At the r2SCAN level, the (132) surface of Ca13Rh2 in P-1 (ending in Ca13Rh2 over Ca13Rh2) shows a surface energy of 0.5 J/m2.
At the r2SCAN level, a (31-2)-oriented Ti2V3C4 surface in No. 12 (Ti2V3C4-terminated, with Ti2V3C4 beneath) shows a surface energy of 1.8 J/m2.
At the r2SCAN level, a (100)-oriented orthorhombic zinc silicon nitride surface (N-terminated, with ZnSi, N and N beneath) shows a surface energy of 2.1 J/m2.
According to r2SCAN+rVV10, the (101) surface of C12H12F4O8Zn in P-1 (ending in H (out of HF) over H, half a plane of H2C2O2, F (out of HF) and H2CF) has a surface energy of 0.2 J/m2.